{"compound": "trigonal Ni2CuGa3", "space_group": "P-3m1", "method": "PBEsol", "remark": "without LO-TO splitting", "highest zone-center phonon [cm-1]": 222}
{"compound": "Ti2WPd", "space_group": "Immm", "method": "PBEsol", "density of states within about 0.4 eV of the Fermi level [states/eV per atom]": 0.567, "highest zone-centre vibration of the computed cell [cm⁻¹]": 301.0}
{"compound": "rhombohedral BiAlSb2S6", "space_group": "R3m", "method": "HSE06+D3(BJ)", "lowest optical phonon at the zone centre (negative if imaginary) [cm⁻¹]": 23.71}
{"compound": "tetragonal GeSi7", "space_group": "I-42m", "method": "HSE03", "theoretical band gap [eV]": 0.9}
{"compound": "trigonal Mg6S5Se", "space_group": "P-3m1", "method": "MACE-MPA-0 (machine-learned potential)", "elastic constant C44 [GPa]": 45.18, "Poisson's ratio (Hill average)": 0.233, "longitudinal speed of sound in a polycrystal [km/s]": 6.802, "transverse speed of sound in a polycrystal [km/s]": 4.015, "elastic Debye temperature [K]": 503.2}
{"compound": "orthorhombic Ti5Ru", "space_group": "Cmmm", "method": "r2SCAN", "longest distance from Ru to its first shell of neighbours [Å]": 2.740}
{"compound": "cubic ScMnNi4", "space_group": "F-43m", "method": "HSE03", "volume [Å³/atom]": 13}
{"compound": "trigonal CsAgSnCl6", "space_group": "P312", "method": "AM05", "remark": "doubtful", "hole mass (harmonic mean over directions) [m_e]": 5.538}
{"compound": "D022 vanadium trialuminide", "space_group": "I4/mmm", "method": "PBEsol", "volume [Å³/atom]": 14}
{"compound": "rhombohedral Mg3Hg2Se5", "space_group": "R3m", "method": "PBEsol", "formation energy [eV/atom]": -0.8}
{"compound": "orthorhombic GaBPSb", "space_group": "I212121", "method": "MACE-MPA-0 (machine-learned potential)", "lowest optical phonon at the zone centre (negative if imaginary) [cm⁻¹]": 77.11}
{"compound": "orthorhombic Sc5P4As", "space_group": "Immm", "method": "PBEsol", "transverse speed of sound in a polycrystal [km/s]": 4.108, "elastic Debye temperature [K]": 513.4}
{"compound": "tetragonal FePdPt2", "space_group": "P4/mmm", "method": "r2SCAN", "volume [Å³/atom]": 15}
{"compound": "orthorhombic BaAsF", "space_group": "Cmcm", "system": "(001) biaxial strain, ε = -2%", "method": "PBEsol", "remark": "without LO-TO splitting", "highest zone-center phonon [cm-1]": 261}
{"compound": "cubic HfTaNbIr", "space_group": "F-43m", "method": "mBEEF", "formation energy [eV/atom]": -0.5}
{"compound": "tetragonal AlInO2", "space_group": "I4mm", "system": "uniaxial [110] strain of -1%", "method": "r²SCAN+D4", "remark": "without LO-TO splitting", "highest zone-center phonon [cm-1]": 666}
{"compound": "orthorhombic Mg4SeTe3", "space_group": "Cmmm", "method": "PBEsol", "volume [Å³/atom]": 24}
{"compound": "beta-sodium disulfide", "space_group": "P63/mmc", "method": "LDA", "highest zone-centre vibration of the computed cell [cm⁻¹]": 440.2}
{"compound": "rhombohedral Pb4CdSTe4", "space_group": "R-3m", "method": "LDA", "volume [Å³/atom]": 29}
{"compound": "trigonal Pt9Al2In", "space_group": "P-3m1", "method": "PBEsol", "volume [Å³/atom]": 15}
{"compound": "monoclinic AgGaP2Se6", "space_group": "C2", "method": "HLE17", "electron effective mass [m_e]": 0.29}
{"compound": "tetragonal MgCu2Sn", "space_group": "P4/mmm", "method": "r2SCAN", "density [g/cm³]": 6.949, "mean distance to the nearest neighbour [Å]": 2.788, "lattice constant a [Å]": 4.184, "lattice constant c [Å]": 3.686, "mean distance from the Cu site to its 12 nearest neighbours [Å]": 2.845}
{"compound": "GeBi2SeTe3", "space_group": "R3m", "method": "vdW-DF2", "remark": "without LO-TO splitting", "highest zone-center phonon [cm-1]": 159}
{"compound": "Au2Pb2BiSb", "space_group": "P-4m2", "method": "WC", "remark": "doubtful: it includes the strain energy of another functional's geometry", "energy of mixing from AuPbSb and AuPbBi in the F-43m structure [meV/atom]": 0.459}
{"compound": "tetragonal ZnCdS2", "space_group": "P4/mmm", "method": "PBEsol", "remark": "doubtful: the cell and its end members may not have kept one structure", "energy of mixing from CdS and ZnS in the Fm-3m structure [meV/atom]": 56.07}
{"compound": "CaInAlS4", "space_group": "Cmcm", "method": "r²SCAN+rVV10", "formation energy [eV/atom]": -1.5}
{"compound": "rhombohedral Ga3B4P7", "space_group": "R3m", "method": "HSE06", "theoretical smallest direct gap [eV]": 1.787}
{"compound": "orthorhombic Be2Cd2STe3", "space_group": "Pmm2", "method": "PBEsol+D3(BJ)", "electron effective mass [m_e]": 0.14}
{"compound": "trigonal HfSnS2Te2", "space_group": "P3m1", "method": "LDA+SOC", "density of states within about 0.2 eV of the Fermi level [states/eV per atom]": 0.219}
{"compound": "trigonal HfV3S3Se5", "space_group": "P3m1", "system": "at the lattice parameters of HfSn3S3Se5", "method": "HISS", "theoretical band gap [eV]": 0.0}
{"compound": "HfZrCo4", "space_group": "F-43m", "method": "r²SCAN-L", "theoretical band gap [eV]": 0.0}
{"compound": "orthorhombic lanthanum tantalate", "system": "+3% biaxial (100) strain at constant perpendicular cell length", "method": "r2SCAN", "energy relative to the unstrained cell [meV/atom]": 19.67, "mean in-plane stress, positive in tension [GPa]": 7.117}